Calculated properties

HSE06 run on monoclinic Ba2GeNAs [P21/m, monoclinic], (010) surface, 10.4 Å thick layer finished: surface energy = 0.41 J/m²
PET-MAD-S 1.6 (machine-learned potential) run on monoclinic MoCs2O2S2 [C2/c, monoclinic], (001) surface, 4.4 Å thick layer finished: surface energy = 0.16 J/m²
PET-MAD-S 1.6 (machine-learned potential) run on trigonal Sn2PbS3 [P-3m1, trigonal], (11-20) surface, 4.1 Å thick layer finished: surface energy = 0.13 J/m²
PBEsol run on InGaSe3 [Cc], (010) surface, 11.9 Å film finished: surface energy = 0.33 J/m²
MACE-MPA-0 (machine-learned potential) run on rhombohedral InAsF6 [R-3, rhombohedral], (11-20) surface, 11.4 Å thick layer (remark: doubtful) finished: surface energy = 0.11 J/m²
LDA run on tetragonal ZnAg2SiO4 [I-4, tetragonal], (100) surface, 12.4 Å thick layer (remark: doubtful: it includes the strain energy of another functional's geometry) finished: surface energy = 1.10 J/m²
PBEsol run on YZn4Ga2 [Cmmm], (110) surface, 11.6 Å film finished: surface energy = 1.26 J/m²
CHGNet 0.3.0 (machine-learned potential) run on fcc Pd, (311) surface, 3.5 Å thick layer finished: surface energy = 1.38 J/m²; vs lab value: Pd (fcc, Fm-3m): mean surface energy 2.1 J/m²
r2SCAN run on tetragonal Sn3IrLa [I4mm, tetragonal], (100) surface, 7.1 Å thick layer finished: surface energy = 0.85 J/m²
r2SCAN+SOC run on tetragonal BiAgSTe [P4/nmm, tetragonal], (100) surface, 9.4 Å thick layer (remark: doubtful: it includes the strain energy of another functional's geometry) finished: surface energy = 0.07 J/m²
LDA run on tetragonal Al4Cu [I4/mmm, tetragonal], (110) surface, 6.0 Å thick layer finished: surface energy = 1.24 J/m²
r2SCAN run on galena (PbS), (110) surface, 10.4 Å thick layer finished: surface energy = 0.53 J/m²
HSE06 run on hexagonal RhTiP [P-62m, hexagonal], (10-10) surface, 16.2 Å thick layer (remark: doubtful: it includes the strain energy of another functional's geometry) finished: surface energy = 2.50 J/m²
r2SCAN run on hexagonal TaTi5 [P-62m, hexagonal], (10-10) surface, 4.3 Å thick layer (remark: doubtful: it includes the strain energy of another functional's geometry) finished: surface energy = 1.90 J/m²
r2SCAN+D3(BJ)-ATM run on tetragonal In6Pd4Sr [I-42m, tetragonal], (100) surface, 10.5 Å thick layer finished: surface energy = 1.31 J/m²
r2SCAN+D3(BJ)-ATM run on orthorhombic Ag4Pd3 [Immm, orthorhombic], (100) surface, 4.2 Å thick layer finished: surface energy = 1.62 J/m²